First-principles data

| Compound | Space group | System | Functional | Remark | Result |
|---|---|---|---|---|---|
| amorphous In-Ga-Zn oxide (In:Ga:Zn = 5:1:6) | - | O atom (neighbours Zn at 2.00 Å (which has 4 O), Zn at 2.06 Å (5 O), Zn at 2.06 Å (4 O), In at 2.14 Å (5 O); 3.92 Å from the defect) at an O vacancy holding one H (charge +1; as H on metal; the missing O was bonded to 1 In and 2 Zn; nearest metals Zn at 1.9 Å, Zn at 2.0 Å, In at 2.3 Å, Zn at 2.8 Å and Zn at 3.1 Å) | HSE06 on r²SCAN geometries | such values missed their lab check; a learned potential made the glass; includes a lasting rearrangement of the glass | quadrupole coupling C_Q of ¹⁷O 3.90 MHz; field-gradient asymmetry η 0.78 |
| zinc-blende InP | F-43m | Mn on In's site, net spin 4 μB at charge 0 and 5 μB at charge -1 | HSE | depends on the cell's size; such values missed their lab check | emission width at 0 K (electron capture at charge 0) 0.10 eV |
| AlCu3 | Pmmn | freestanding 0.45 nm (001) film, with the a axis shorter than b, 4 atomic layers, both faces Al/Cu-terminated and cut 0.77 Å above the next Cu layer, 300 K, current along [010] | PBEsol on rescaled r²SCAN geometries | not checked against measurements | ballistic conductance per width (Fermi level shifted by -0.2 eV) 7.71 G₀/nm; ballistic conductance per width (Fermi level shifted by -0.1 eV) 8.03 G₀/nm; ballistic conductance per width (Fermi level shifted by +0.1 eV) 8.49 G₀/nm; ballistic conductance per width (Fermi level shifted by +0.2 eV) 8.08 G₀/nm |
| wurtzite ZnO | P63mc | Mg on Zn's site next to Si on Zn's site, charge +2, Cs symmetry, local vibrational mode: the highest of 9 found about its light atoms | RPBE at r²SCAN's lattice | its lab check passed, but had no case like this; further local modes may be missing | harmonic wavenumber 830 cm-1 |
| bare monoclinic ZrO2(001) | - | ordered monolayer of the amine C8H19N (R-NH2 → RNH2*, R = octyl), 3.73 molecules per nm², 1 per cell | rev-vdW-DF2 | this kind of calculation missed its lab check | monolayer thickness (from the uncoated surface's top atom to the molecules', not counting H) 7.7 Å |
| SiO2 on the (001) surface of Si0.5Ge0.5 constrained in plane to the silicon lattice | - | O atom (bonded to 2 Si at 1.62 Å with an angle of 148°; 2.4 Å from the defect's centre; 5.5 Å into the amorphous SiO2 from the other interface) at an O vacancy (charge 0; 4.5 Å into the amorphous SiO2 from the interface) in a stack | HSE06 ΔSCF | atoms' shifts narrowly missed their lab check; one small model of the interface; the alloy is an ordered stand-in | core-level O 1s binding-energy shift (relative to the same atom without the defect) -0.11 eV |
| Pd at an Zr site in a-Ru50Zr50 | - | mean over sites | r²SCAN | a learned potential made the glass | Bader charge of Pd -0.75 e; Bader volume of Pd 19.2 Å³; magnetic moment of Pd 0 μB; distance from Pd to its nearest atom 2.73 Å |
| PbZrO3 | Pbam | Sc on Zr's site | DD-RSH-CAM | this charge state isn't settled | distance from the Sc atom to its nearest neighbour, O (charge +3) 2.03 Å; displacement of the Sc atom from the lattice site (charge +3) 0.07 Å; distance from the Sc atom to its nearest neighbour, O (charge -1) 2.02 Å; displacement of the Sc atom from the lattice site (charge -1) 0.03 Å |
| amorphous In-Ga-Zn oxide (In:Ga:Zn = 3:1:1) | - | O atom (bonded to 1 In, 1 Ga and 1 Zn; 3.91 Å from the defect) at interstitial H (charge -1; as a hydroxyl; nearest metals Ga at 2.4 Å, Zn at 2.5 Å, In at 2.6 Å, In at 2.8 Å and In at 2.9 Å) | LAK on r²SCAN geometries | such values missed their lab check; a learned potential made the glass; it may ionize in a larger cell; metals trap two of the electrons, and in HSE06 such forms are almost never as stable as charge +1; includes a lasting rearrangement of the glass | quadrupole coupling C_Q of ¹⁷O 4.54 MHz |
| hexagonal lanthana | - | Bi substitutional on La, charge -2, atom: O with 3 La at 2.26 to 2.34 Å, 3.4 Å from the defect | r²SCAN | metastable, as the same atoms form a lower defect | Bader charge of O (ground state) -1.34 e; change in the Bader charge of O (from the perfect crystal) 0.02 e |
| non-crystalline LaAlO3 | - | one Ar atom, at one cell's lowest site, centred 1.93 Å from the nearest atom of the undisturbed glass, closest contact Ar to O 2.83 Å | PBE0-D3(BJ) on r²SCAN+rVV10 geometries | not checked against measurements; a learned potential made the glass; bonds of the glass change | solution energy (from the free gas, negative if bound) 0.82 eV |
| RuAl (ruthenium aluminide) | Pm-3m | C adatom on the (110) surface, unreconstructed, with the step along [1-11], on the vicinal (5 4 -1) surface with terraces 10.9 Å wide, one C per 10.3 Å of step, with C in the terrace's middle, bonded to 2 Ru of the terrace | GGA-PBEsol | - | height above the unrelaxed terrace 1.12 Å; shortest C-Ru distance 1.84 Å |
| clean (2 × 1) Si(001) surface | - | band of the Sn-H stretch of SnH bonded to three Si (one mode per cell) at the reacting site after the step GeH4(g) → GeH3* + H* (at the two atoms of one dimer (bare Si and bare Sn)), 2.4 nm² cell | GGA-PBEsol | not checked against measurements; the product may have lower forms; rough, from few k-points | infrared intensity (per cell, summed over both in-plane directions) 80 km/mol |
| decomposition of adsorbed Mo(NH2)(PF3)2 to adsorbed Mo(PF3)2 and NH2 over the Mo/N-terminated (001) surface of β-Mo2N | - | - | harmonic transition-state theory on optB88-vdW//rev-vdW-DF2 | the same calculation in rev-vdW-DF2 missed its lab check on barriers | log10 of the forward rate constant in s⁻¹ (200 °C) 5.5; log10 of the forward rate constant in s⁻¹ (300 °C) 6.9; log10 of the forward rate constant in s⁻¹ (400 °C) 7.9; log10 of the backward rate constant in s⁻¹ (300 °C, per site at unit coverages) 8.6 |
| theta-Al2O3 | C2/m | Hf on Al's site next to Hf on Al's site, charge +1, spin 1/2, on the Al site with 6 O at a mean 1.93 Å and the Al site with 6 O at a mean 1.93 Å, about Cs symmetry, nucleus: Al with 4 O at 1.74 to 1.75 Å, 3.31 Å from the atom with the most spin | DD-PBE0 on HSE06 geometries | - | quadrupole coupling eQVzz/h of ²⁷Al 3.49 MHz; net spin on the atom (in its Voronoi cell) 0.003 electrons |
| rutile-structured TiO2 with Gd-for-Ti and F-for-O substitutions (1 and 1, respectively, per 16-f.u. supercell) | - | lowest arrangement found, stress-free, space group Cm, the ideal rutile cell's axes a ≤ b | DFT-LDA | the same calculation in PBEsol on the r2SCAN+rVV10 structure missed its lab check; the rutile cell can't hold a distortion that may lower it | optical permittivity along a 6.86; optical permittivity along b 6.92; optical permittivity along c 7.94 |
| low-cristobalite SiO2(101) carrying 4.9 single (Q³) SiOH groups per 100 Å² | - | reaction O-SiH3* + HCOOH → O-SiH2(O2CH)* + H2 (co-reactant's ligand exchange; following O-H* + SiH3(NiPr2) → O-SiH3* + HNiPr2; the grafted Si is bonded to one O of the surface), 1.63 nm² cell | transition-state theory on HSE06-D3(BJ)//r²SCAN+rVV10 | r2SCAN+rVV10 missed its lab check on barriers | log10 of the rate constant of crossing the barrier in s⁻¹ (from the adsorbed state, 300 °C) 0.2; log10 of the rate constant of crossing the barrier in s⁻¹ (from the adsorbed state, 400 °C) 1.8 |
| P21/c HfO2 co-doped with 3.12% Al on the cation sublattice and 1.56% H on the anion sublattice | - | stress-free, one quasi-random Hf31AlO63H cell | r²SCAN | not checked against measurements | computed band gap (counting any defect levels) 4.6 eV |
| amorphous In-Ga oxide (In:Ga = 2:1) | - | O atom (bonded to 3 In; 3.92 Å from the defect) at an O vacancy holding one H (charge +1; as H on metal; the missing O was bonded to 2 In and 1 Ga; nearest metals Ga at 1.9 Å, In at 2.3 Å, In at 2.6 Å, In at 3.2 Å and In at 3.4 Å) | r²SCAN | not checked against measurements; a learned potential made the glass; without the cell's charged background, about 0.2 eV higher per unit of positive charge; with the core hole its sign may differ | initial-state O 1s binding-energy shift (relative to its element's mean in the defect-free film) -0.45 eV; initial-state O 1s binding-energy shift (relative to the same atom without the defect) 0.26 eV |
| otherwise H-terminated 3C-SiC(001)-(2×1) surface | - | reaction SiH3* → SiH3(g) (desorption of a radical) at a surface Si atom, a neighbouring Si bears H, 1.52 nm² cell | HSE06-D3(BJ)//r²SCAN+rVV10 | not checked against measurements | desorption energy 3.30 eV |
| a-GaZnO (Ga:Zn = 1:1) | - | Ga atom (bonded to 4 O; 3.57 Å from the defect) at an O vacancy (charge 0; the missing O was bonded to 1 Ga and 3 Zn; nearest metals Zn at 1.4 Å, Zn at 1.8 Å, Zn at 2.1 Å, Ga at 2.2 Å and Ga at 3.5 Å) | r²SCAN | not checked against measurements; a learned potential made the glass; with the core hole its sign may differ | initial-state Ga 1s binding-energy shift (relative to its element's mean in the defect-free film) 0.06 eV; initial-state Ga 1s binding-energy shift (relative to the same atom without the defect) -0.08 eV |
| diamond (carbon) | - | substitutional Ag, charge 0, spin 3/2, about Td symmetry | r²SCAN on HSE06 geometries | - | net spin on all the Ag atoms 0.51 electrons; net spin on all the C atoms 2.49 electrons |
| wurtzite gallium nitride | - | Os substitutional on Ga, charge +3, spin 1, about C3v symmetry, nucleus: Ga with 4 N at 1.91 to 2.09 Å, 3.24 Å from the atom with the most spin, mean of 3 alike | PBEsol on HSE06 geometries | - | quadrupole coupling eQVzz/h of ⁶⁹Ga 44.3 MHz; net spin on the atom (in its Voronoi cell) 0.017 electrons |
| borosilicate glass with four B to 15 Si (modelled as Si30B8O72) | - | one He atom, at one cell's lowest site, centred 3.09 Å from the nearest atom of the undisturbed glass, closest contact He to O 3.10 Å, at rest | r²SCAN+rVV10 | the glass is a bond-switching model | Bader charge of He -0.01 e; largest displacement of an atom of the glass 0.01 Å; strain energy of the glass 0.00 eV |